Crystal; Symmetry; Functional; Result
BaMg2Tl2; I4/mmm; r²SCAN; formation energy from the elements -0.4 eV atom⁻¹
Cs3LaI4Br2; P21/c; r²SCAN; high-frequency dielectric constant 2.97
Ag2PtBr6; P-3; r²SCAN+rVV10; "DOS effective mass of electrons m_de 4.90 m₀; m*_e along the lightest axis 1.45 m₀; heaviest principal electron mass 2.99 m₀; vertical energy gap from the conduction band edge to the next band up 0.29 eV; hole density-of-states effective mass 5.88 m₀; m_h* along the lightest direction 2.18 m₀"
tetragonal Ra1 Sb1 Sr1; I4/mmm; GGA-PBEsol; "mass density 5.90 g/cm3; total density of states (TDOS) at E_F 0.38 per eV per atom"